Calculations on the Sb2 Si1 V4 (101) surface [I4/mcm, No. 140] (8.4 Å film) with PBEsol yield a surface energy γ of 1.80 J/m2.
With MACE-MPA-0 (machine-learned potential), we obtain for the (110) surface of Ru2NiGeSi2 [P4/mmm] (4.2 Å film) a surface energy γ of 1.21 J/m2.